O5 Ru1 W1 in Amm2, no. 38, +0.75% biaxial strain in the (100) plane; PET-OMat-S (machine-learned potential); total energy per atom referenced to zero strain: 2.227 meV atom⁻¹; average in-plane stress (tensile positive): 3.347 GPa
Ba2PTaS6 in R-3; PET-OMat-S (machine-learned potential); elastic stiffness c11: 66.37 GPa; elastic stiffness c12: 85.14 GPa; elastic stiffness c13: 42.72 GPa; elastic stiffness c33: 105.5 GPa; elastic stiffness c44: 9.83 GPa
RuTi2 in Fm-3m, on the lattice of CoTi2; WC; density of states within about 0.2 eV of the Fermi energy: 1.402 states/eV per atom
ordered W$_{0.5}$Mo$_{0.5}$O$_{3}$ in P4mm, no. 99; PET-OMAD-S (machine-learned potential); lowest ω$_{opt}$(Γ) (< 0 if imaginary): -164.9 1/cm
rocksalt lead monoselenide in Fm$\bar{3}$m, no. 225; DFT (PBEsol); isotropic aggregate V$_{P}$: 3.359 km/s; v$_{t}$ (polycrystal): 1.906 km/s; Debye temperature derived from elastic moduli: 207.1 K [expt.: longitudinal speed of sound 3220 m/s, or 3.22 km/s (NaCl type), transverse speed of sound 1750 m/s (300 K, ultrasonic pulse-echo), Debye temperature 138 K (200 K, calorimetric)]
Co2 Fe1 Ni1 in P4/mmm, no. 123, -1% uniaxial strain along [100]; DFT (PBE); magnetic moment: 1.53 μ_B/atom
Mo3 Se3 Te5 W1 in P3m1, no. 156; rev-vdW-DF2; unit-cell edge length a: 3.446 angstrom; cell parameter along the c axis: 27.38 angstrom; ρ: 7.940 g cm⁻³; mean distance to the closest neighbouring atom: 2.657 angstrom
Ga3 O6 Y1 in R3, no. 146; r2SCAN+D3(BJ)-ATM; m$_{e}$*: 0.31 mₑ